Simulation summary

Calculations on phenylphosphonic acid adsorbed on methylated amorphous SiO2 (a model of SiOCH), with 2.8 Si-CH3 and 1.4 OH per nm² (1.45 nm² cell) with r²SCAN+rVV10 (remark: one patch of a glass that a learned potential made; the slab may have a lower form) yield a shortest O–H distance between the molecule and the surface (O in the molecule, H in the surface) of 1.72 Å, a shortest H–O distance between the molecule and the surface (H in the molecule, O in the surface) of 1.80 Å and an adsorbate net charge from Bader analysis of -0.01 e.
With r²SCAN+rVV10, we obtain for MoO2Br2 adsorbed on a full inhibitor layer of (dimethylamino)trimethylsilane (bound by SiMe3(NMe2) + H* → SiC3H9* + C2H7N; 2.7 per nm²), less one molecule per cell, on amorphous Al2O3 surface bearing 7.2 OH groups per nm² (A = 1.11 nm² per cell) (remark: one patch of a glass that a learned potential made; the slab has a lower form) a shortest O–H distance between the molecule and the surface (O in the molecule, H in the surface) of 1.71 Å, a shortest Mo–O distance between the molecule and the surface (Mo in the molecule, O in the surface) of 2.13 Å, a Δz of the precursor's Mo from the undisturbed layer's top heavy atom, positive above it of -1.7 Å and an adsorbate net charge from Bader analysis of -0.15 e.
Calculations on acetylacetone (enol) adsorbed on amorphous Ta2O5 surface bearing 4.7 OH groups per nm² (A = 1.27 nm² per cell) with r²SCAN+rVV10 (remark: one patch of a glass that a learned potential made; the slab has a lower form) yield a shortest O–H distance between the molecule and the surface (O in the molecule, H in the surface) of 1.72 Å and an adsorbate net charge from Bader analysis of 0.07 e.